Computed values

DFT (r2SCAN) predicts that BaYPuO6 [P-31c, no. 163] has a G-modulus of 30.3 GPa, a modulus of elasticity of 79.8 GPa, a Poisson's ratio (μ) of 0.32, a ρ of 5.93 g cm⁻³, a bulk modulus of 61.4 GPa and a Ranganathan–Ostoja-Starzewski anisotropy index of 1.3.
DFT (r2SCAN) gives EuCuSF [P4/nmm, no. 129] a G-modulus of 37.4 GPa, a modulus of elasticity of 96.5 GPa, a Poisson's ratio (μ) of 0.29, a ρ of 6.78 g cm⁻³, a bulk modulus of 76.8 GPa and a Ranganathan–Ostoja-Starzewski anisotropy index of 0.30.
DFT (r2SCAN) gives Sr6PdPt2 [P-31m, no. 162] a G-modulus of 12.8 GPa, a modulus of elasticity of 33.4 GPa, a Poisson's ratio (μ) of 0.31, a ρ of 4.99 g cm⁻³, a bulk modulus of 28.7 GPa and a Ranganathan–Ostoja-Starzewski anisotropy index of 0.07.
DFT (r2SCAN) gives La2C2Te [C2/c, no. 15] a G-modulus of 27.7 GPa, a modulus of elasticity of 73.0 GPa, a Poisson's ratio (μ) of 0.32, a ρ of 5.94 g cm⁻³, a bulk modulus of 66.2 GPa and a Ranganathan–Ostoja-Starzewski anisotropy index of 3.1.
r2SCAN+U gives Sr6MnIn(BO3)6 [P-1] a G-modulus of 48.5 GPa, a modulus of elasticity of 124 GPa, a Poisson's ratio (μ) of 0.28, a ρ of 4.51 g cm⁻³, a bulk modulus of 91.7 GPa and a Ranganathan–Ostoja-Starzewski anisotropy index of 0.39.
DFT (r2SCAN) predicts that Hf3Nb3Sn2 [R32, no. 155] has a G-modulus of 19.3 GPa, a modulus of elasticity of 55.4 GPa, a Poisson's ratio (μ) of 0.43, a ρ of 10.9 g cm⁻³, a bulk modulus of 136 GPa and a Ranganathan–Ostoja-Starzewski anisotropy index of 23.
DFT (r2SCAN) predicts that Sr6PdCu [R-3, no. 148] has a G-modulus of 10.0 GPa, a modulus of elasticity of 25.0 GPa, a Poisson's ratio (μ) of 0.25, a ρ of 3.27 g cm⁻³, a bulk modulus of 16.8 GPa and a Ranganathan–Ostoja-Starzewski anisotropy index of 0.20.
DFT (r2SCAN) predicts that SrSn(PO4)2 [C2/m] has a G-modulus of 46.9 GPa, a modulus of elasticity of 116 GPa, a Poisson's ratio (μ) of 0.24, a ρ of 4.12 g cm⁻³, a bulk modulus of 64.0 GPa and a Ranganathan–Ostoja-Starzewski anisotropy index of 0.91. When SrSn(PO4)2 (C2/c) is measured, the density is 4.146 g/cm³ (single crystal, 298 K, X-ray density, single-crystal X-ray diffraction).
r2SCAN+rVV10 gives La6SnAs2Te3 [C2/m, no. 12] a G-modulus of 34.2 GPa, a modulus of elasticity of 86.4 GPa, a Poisson's ratio (μ) of 0.26, a ρ of 6.29 g cm⁻³, a bulk modulus of 61.1 GPa and a Ranganathan–Ostoja-Starzewski anisotropy index of 1.7.
r2SCAN+rVV10 predicts that Ba3SrS [Pm-3m, no. 221] has a G-modulus of 10.4 GPa, a modulus of elasticity of 26.1 GPa, a Poisson's ratio (μ) of 0.26, a ρ of 3.46 g cm⁻³, a bulk modulus of 18.2 GPa and a Ranganathan–Ostoja-Starzewski anisotropy index of 0.03.
DFT (r2SCAN) gives Y3Rh2Ir7 [R-3m, no. 166] a G-modulus of 72.7 GPa, a modulus of elasticity of 196 GPa, a Poisson's ratio (μ) of 0.35, a ρ of 14.5 g cm⁻³, a bulk modulus of 221 GPa and a Ranganathan–Ostoja-Starzewski anisotropy index of 1.1.
DFT (r2SCAN) gives SrNi3As2 [C2/m, no. 12] a G-modulus of 32.4 GPa, a modulus of elasticity of 85.6 GPa, a Poisson's ratio (μ) of 0.32, a ρ of 6.91 g cm⁻³, a bulk modulus of 79.7 GPa and a Ranganathan–Ostoja-Starzewski anisotropy index of 2.4.